Simulation summary

compound	space group	theory	energy of formation [eV/atom]
Sc(AsF6)F2	P212121, No. 19	r²SCAN+rVV10	-3.06
magnesium palladium titanium oxide Mg2Pd3Ti2O12	P2/m, No. 10	r²SCAN+U	-1.86